When triclinic CsSiS3 [P-1] (uniaxial strain ε = -1.5% along [100]) is calculated with HSE, the calculated VBM–CBM gap is 3.35 eV.
We ran TASK on orthorhombic Nb2MoO8 [Cmm2] and found that its hole conductivity effective mass (directional harmonic mean) is 2.232 m₀.
We ran MS1 on tetragonal Tl2SrSnTe4 [I-42m] and found that its calculated VBM–CBM gap is 0.69 eV.
We ran r²SCAN on tetragonal SiS2 [I-42d] (-3% uniaxial strain along [001]) and found that its calculated minimum direct energy gap is 3.722 eV.
We ran SevenNet-0 (machine-learned potential) on cubic BaSr3O4 [Pm-3m] (+2% isotropic strain within the (001) plane) and found that its lowest Γ-point phonon frequency excluding acoustic modes (imaginary reported as negative) is 35.94 cm-1.
We ran GGA-PBEsol on hexagonal BaCd5 [P6/mmm] and found that its B0 is 47 GPa.
We ran GGA-PBEsol on monoclinic VCrNi10 [C2/m] and found that its mean separation ⟨d⟩ between chromium and its 12 closest neighbors is 2.449 Å and its mean separation ⟨d⟩ between vanadium and its 12 closest neighbors is 2.454 Å.
When trigonal RbScCdF6 [P312] is calculated with PET-MAD-S 1.6 (machine-learned potential), the shear modulus (VRH average) is 12.25 GPa, the VRH Young's modulus is 32.50 GPa, the stiffness matrix element C11 is 62.65 GPa, the stiffness matrix element C12 is 39.18 GPa, the stiffness matrix element C13 is 19.83 GPa and the stiffness matrix element C33 is 30.16 GPa.